First-principles data

Crystal  Theory  Remark  Hole barrier [eV]
CaIn–a-Al2O3 interface  r2SCAN with HSE06 band edges  a learned potential made the glass; doubtful  5.03